Simulation summary

We ran r2SCAN+rVV10 on Ti-doped m-Hf₀.₅Zr₀.₅O₂ (P21/c), 9.38 cat% Ti (fully relaxed, single Zr₁₅Hf₁₄Ti₃O₆₄ SQS) and found that its effective coordination number around O is 3.4 and its average first-shell bond length of O is 2.119 angstrom. We ran r2SCAN+rVV10 on monoclinic (P21/c) ZrO₂ where Y and Ce occupy 12.5% and 6.25% of the cation sites and compensating vacancies occupy 3.12% of the O sites (fully relaxed, single Zr₂₆Y₄Ce₂O₆₂ SQS) and found that its effective coordination number around O is 3.4 and its average first-shell bond length of O is 2.156 angstrom. We ran r2SCAN+rVV10 on ZrO₂ in the tetragonal P42/nmc phase with 3.12% zinc and 3.12% molybdenum substitution on the cation sublattice (fully relaxed, single Zr₃₀ZnMoO₆₄ SQS) and found that its effective coordination number around O is 3.2 and its average first-shell bond length of O is 2.127 angstrom. We ran r2SCAN+rVV10 on ZrO₂ in the tetragonal P42/nmc phase with 6.25% lanthanum and 6.25% tantalum substitution on the cation sublattice (fully relaxed, single Zr₂₈La₂Ta₂O₆₄ SQS) and found that its effective coordination number around O is 3.2 and its average first-shell bond length of O is 2.146 angstrom. We ran r2SCAN+rVV10 on P21/c Hf₀.₅Zr₀.₅O₂ with 6.25% of the cations replaced by Ba, charge-balanced by O vacancies at 3.12% site concentration (+2% biaxial strain relative to the polar phase's (111) plane, lowest-energy orientation for this phase, one Hf₁₅Zr₁₅Ba₂O₆₂ SQS cell) and found that its effective coordination number around O is 3.2 and its average first-shell bond length of O is 2.128 angstrom. We ran r2SCAN+rVV10 on monoclinic (P21/c) Hf0.5Zr0.5O2 with Si on 3.12% of the cation sites (stress-free, one quasi-random Zr16Hf15SiO64 cell) and found that its effective coordination number around O is 3.3 and its average first-shell bond length of O is 2.110 angstrom. We ran r2SCAN+rVV10 on P42/nmc tetragonal Hf₀.₅Zr₀.₅O₂ containing 12.5% cerium on the metal sites (0% biaxial strain relative to the polar phase's (001) plane, lowest-energy orientation for this phase, one Hf₁₄Zr₁₄Ce₄O₆₄ SQS cell) and found that its effective coordination number around O is 3.2 and its average first-shell bond length of O is 2.161 angstrom. When antipolar orthorhombic (Pbca) Hf0.5Zr0.5O2 with Gd on 18.8% of the cation sites and compensating vacancies on 4.69% of the O sites (stress-free, one quasi-random Hf13Zr13Gd6O61 cell) is calculated with r2SCAN+rVV10 (remark: the antipolar phase is strongly distorted; a more distorted form of the stress-free antipolar phase is lower), the effective coordination number around O is 3.4 and the average first-shell bond length of O is 2.156 angstrom. When nonpolar orthorhombic Pbcn HfO₂ co-doped with 6.25 cat.% Gd and 3.12 cat.% Ce and charge-compensated by vacancies on 1.56% of the oxygen sites (fully relaxed, single Hf₂₉Gd₂CeO₆₃ SQS) is calculated with r2SCAN+rVV10, the effective coordination number around O is 2.8 and the average first-shell bond length of O is 2.087 angstrom. We ran r2SCAN+rVV10 on monoclinic (P21/c) ZrO₂ where Y and Ga occupy 3.12% and 3.12% of the cation sites and compensating vacancies occupy 1.56% of the O sites (fully relaxed, single Zr₃₀YGaO₆₃ SQS) and found that its effective coordination number around O is 3.4 and its average first-shell bond length of O is 2.136 angstrom. When Sc- and W-codoped o-HfO₂ (Pca2₁), Sc at 6.25% and W at 3.12% of the cation sublattice (fully relaxed, single Hf₂₉Sc₂WO₆₄ SQS) is calculated with r2SCAN+rVV10, the effective coordination number around O is 3.4 and the average first-shell bond length of O is 2.120 angstrom. We ran r2SCAN+rVV10 on (Na, Sc)-codoped ZnO in the rocksalt structure (4.17% and 4.17% of cation sites, respectively) (fully relaxed, single Zn₄₄Na₂Sc₂O₄₈ SQS) and found that its effective coordination number around O is 5.9 and its average first-shell bond length of O is 2.131 angstrom. When polar orthorhombic (Pca21) Hf0.5Zr0.5O2 with Gd on 12.5% of the cation sites and compensating vacancies on 3.12% of the O sites ((111) film at 0% biaxial strain, one quasi-random Hf14Zr14Gd4O62 cell) is calculated with r2SCAN+rVV10, the effective coordination number around O is 3.3 and the average first-shell bond length of O is 2.147 angstrom. We ran r2SCAN+rVV10 on oxygen-deficient antipolar Pbca ZrO₂ with cation fractions of 6.25% Al and 3.12% Ce compensated by vacancies at 1.56% of the oxygen positions (fully relaxed, single Zr₂₉Al₂CeO₆₃ SQS) and found that its effective coordination number around O is 3.3 and its average first-shell bond length of O is 2.129 angstrom. When ZrO₂ in the tetragonal P42/nmc phase with 12.5% gadolinium and 12.5% niobium substitution on the cation sublattice (fully relaxed, single Zr₂₄Gd₄Nb₄O₆₄ SQS) is calculated with r2SCAN+rVV10, the effective coordination number around O is 3.0 and the average first-shell bond length of O is 2.131 angstrom. We ran r2SCAN+rVV10 on P42/nmc tetragonal Hf₀.₅Zr₀.₅O₂ containing 6.25% tellurium on the metal sites (fully relaxed, single Hf₁₅Zr₁₅Te₂O₆₄ SQS) and found that its effective coordination number around O is 3.2 and its average first-shell bond length of O is 2.136 angstrom. When HfO₂ in the tetragonal P42/nmc phase with 12.5% lanthanum and 12.5% tantalum substitution on the cation sublattice (fully relaxed, single Hf₂₄La₄Ta₄O₆₄ SQS) is calculated with r2SCAN+rVV10 (remark: the tetragonal cell is distorted, and is tetragonal only on average), the effective coordination number around O is 3.1 and the average first-shell bond length of O is 2.126 angstrom. We ran r2SCAN+rVV10 on polar orthorhombic (Pca21) Hf0.5Zr0.5O2 with Ca on 6.25% of the cation sites and compensating vacancies on 3.12% of the O sites ((001) film at +2% biaxial strain, one quasi-random Hf15Zr15Ca2O62 cell) and found that its effective coordination number around O is 3.3 and its average first-shell bond length of O is 2.147 angstrom. We ran r2SCAN+rVV10 on P21/c Hf₀.₅Zr₀.₅O₂ with 6.25% of the cations replaced by La, charge-balanced by O vacancies at 1.56% site concentration (0% biaxial strain relative to the polar phase's (111) plane, lowest-energy orientation for this phase, one Hf₁₅Zr₁₅La₂O₆₃ SQS cell) (remark: the monoclinic phase is strongly distorted) and found that its effective coordination number around O is 3.3 and its average first-shell bond length of O is 2.123 angstrom. We ran r2SCAN+rVV10 on monoclinic (P21/c) ZrO2 with Gd on 12.5% of the cation sites, Ge on 6.25% of the cation sites and compensating vacancies on 3.12% of the O sites (stress-free, one quasi-random Zr26Gd4Ge2O62 cell) and found that its effective coordination number around O is 3.2 and its average first-shell bond length of O is 2.119 angstrom. We ran r2SCAN+rVV10 on ZrO₂ in the tetragonal P42/nmc phase with 6.25% calcium and 6.25% tungsten substitution on the cation sublattice (fully relaxed, single Zr₂₈Ca₂W₂O₆₄ SQS) and found that its effective coordination number around O is 3.1 and its average first-shell bond length of O is 2.117 angstrom. We ran r2SCAN+rVV10 on Al₀.₆₇Sc₀.₃₃N in the rock-salt (B1) structure with O replacing 12.5% of the anions and 4.17% of the cation sites left vacant for charge compensation (fully relaxed, single Al₃₀Sc₁₆N₄₂O₆ SQS) and found that its effective coordination number around O is 4.2 and its average first-shell bond length of O is 2.036 angstrom. We ran r2SCAN+rVV10 on La,Ta co-doped antipolar orthorhombic Pbca HfO₂ with 3.12% La and 3.12% Ta on the cation sites (fully relaxed, single Hf₃₀LaTaO₆₄ SQS) and found that its effective coordination number around O is 3.4 and its average first-shell bond length of O is 2.132 angstrom. We ran r2SCAN+rVV10 on vacancy-compensated Gd-doped Pca2₁ Hf₀.₅Zr₀.₅O₂, Gd on 6.25% of cation sites and vacancies on 1.56% of O sites (-2% biaxial strain relative to the polar phase's (111) plane, lowest-energy orientation for this phase, one Hf₁₅Zr₁₅Gd₂O₆₃ SQS cell) and found that its effective coordination number around O is 3.4 and its average first-shell bond length of O is 2.127 angstrom.